{"compound": "clean W(110)", "system": "surface W atom (bonded to 10 W, and to In of the adsorbate; level with the adsorbate-free surface's top heavy atom; one of 4 alike) beside reacted InMe3 (split into CH3In (on W) and 2 × CH3 (on W)), coverage 0.88 per nm²", "method": "r2SCAN ΔSCF on r2SCAN+rVV10 geometries", "remark": "its lab check passed, but had no case like this; other products may be lower", "Fermi-referenced W 4f7/2 XPS binding energy calibrated to a single measured peak [eV]": 31.00, "tungsten 4f7/2 core-electron binding energy shift (ΔCEBE) from the same level in the substrate [eV]": -0.39, "W 4f7/2 core-level shift excluding final-state screening, relative to the same line of the substrate [eV]": -0.22, "final-state term of ΔE_B(W 4f7/2) relative to the substrate peak [eV]": -0.17}